compound & symmetry & method & remark & result \\
\hline
Ca3MgTe4 & Pm-3m & PET-OMAD-S (machine-learned potential) & - & transverse speed of sound in a polycrystal 2.404 km/s; elastic Debye temperature 255.1 K \\
ordered KNa0.5Li0.5S0.5Se0.5 & Pmm2, No. 25 & WC & without LO-TO splitting & top optical phonon 302 cm-1 \\